Calculated properties

compound; symmetry; case; theory; remark; ¹⁷⁷Hf isotropic hyperfine parameter a_iso [MHz]; ¹⁷⁷Hf anisotropic hyperfine parameter b (A∥ = a + 2b) [MHz]
monoclinic HfO2; P21/c; F on O's site next to Y on Hf's site, charge +1, spin 1/2, on the O site with 3 Hf at a mean 2.08 Å, about C1 symmetry, nucleus: Hf with 7 O at 2.06 to 2.18 Å, 2.13 Å from the atom with the most spin; HSE06; the isotropic part lacks core polarization; -20.8; 0.84